Simulation summary

Formula; Case; Functional; Remark; Absolute value of the vacuum-level discontinuity across the film [eV]
a free-standing (-101) film of 8 cation layers cut from monoclinic (P21/c) HfO2; with 3 HF taken up on each face per 35 Å² cell; LDA on r²SCAN+rVV10 geometries; "not checked against measurements; sensitive to the arrangement of H"; 0.00
substrate-free Hf0.5Zr0.5O2 film with a thickness of 6 cation layers, cut parallel to the (010) plane of the polar Pca21 crystal; polar axis c, Hf and Zr in alternate planes, with 3 H2O taken up on each face per 27 Å² cell; PBEsol on r²SCAN+rVV10 geometries; "not checked against measurements; some molecules are loosely bound and turn easily; sensitive to the arrangement of H"; 0.01
substrate-free ZrO2 film with a thickness of 8 cation layers, cut parallel to the (100) plane of the polar Pca21 crystal; polar axis c, with 2 H2O taken up on each face per 26 Å² cell; r²SCAN on r²SCAN+rVV10 geometries; "not checked against measurements; sensitive to the arrangement of H"; 0.00